Calculated properties

[r²SCAN] Sc3SiC [Pm-3m], substitutional indium on the silicon site, 25% In doping: a-axis length = 4.448 angstrom, average distance from the dopant site to its 12 nearest neighbors = 3.180 angstrom, atomic volume change ΔΩ/Ω0 = 2.039 %
[r²SCAN] HfTi2RuO8 (hafnium titanium ruthenium oxide) [Pmmm], substitutional chromium on the titanium site (site 2 of 2), site fraction 1/6 (remark: not the ground state): a-axis length = 3.049 angstrom, unit cell dimension b = 6.585 angstrom, unit-cell edge length c = 6.609 angstrom, average distance from the dopant site to its 6 nearest neighbors = 2.014 angstrom, atomic volume change ΔΩ/Ω0 = -0.028 %
[r²SCAN] Cs2Al2P2O9 [P-1]: a-axis length = 4.928 angstrom, unit cell dimension b = 7.159 angstrom, unit-cell edge length c = 8.062 angstrom
[r²SCAN] scheelite-type YVO4, substitutional cadmium on the vanadium site, site fraction 1/4: a-axis length = 5.167 angstrom, unit-cell edge length c = 11.28 angstrom, average distance from the dopant site to its 4 nearest neighbors = 2.141 angstrom, atomic volume change ΔΩ/Ω0 = 6.127 %
[r²SCAN] MgNi4Sb (magnesium nickel antimonide) [F-43m], substitutional indium on the magnesium site, site fraction 1/4: a-axis length = 6.837 angstrom, average distance from the dopant site to its 16 nearest neighbors = 2.898 angstrom, atomic volume change ΔΩ/Ω0 = 1.351 %
[r²SCAN] Mn2Ni5Ge (manganese nickel germanide) [Pbam]: a-axis length = 5.031 angstrom, unit cell dimension b = 9.985 angstrom, unit-cell edge length c = 3.703 angstrom
[HSE] alpha-Na2Cr2O7 [P-1]: a-axis length = 7.100 angstrom, unit cell dimension b = 7.028 angstrom, unit-cell edge length c = 7.486 angstrom
[r²SCAN] Ca2MnSbO6 [P21/m] (remark: not the ground state): a-axis length = 5.520 angstrom, unit cell dimension b = 7.609 angstrom, unit-cell edge length c = 5.605 angstrom
[r²SCAN] rock-salt PbSe [Fm-3m]: a-axis length = 18.53 angstrom; vs measured: a = 6.125 Å (cubic)
[HSE] Ti5Pt5Ge2Si3 [Imm2], substitutional hafnium on the titanium site (site 1 of 3), 10% Hf doping: a-axis length = 4.173 angstrom, unit cell dimension b = 20.86 angstrom, unit-cell edge length c = 5.909 angstrom, average distance from the dopant site to its 4 nearest neighbors = 2.609 angstrom, atomic volume change ΔΩ/Ω0 = 1.168 %
[r²SCAN] Ti3WRu4 intermetallic [R-3m]: a-axis length = 4.345 angstrom, unit-cell edge length c = 21.31 angstrom
[r²SCAN] titanite-type CaAlSiO4F, substitutional germanium on the aluminum site, site fraction 1/6: a-axis length = 6.474 angstrom, unit cell dimension b = 8.558 angstrom, unit-cell edge length c = 6.987 angstrom, average distance from the dopant site to its 6 nearest neighbors = 2.027 angstrom, atomic volume change ΔΩ/Ω0 = 1.962 %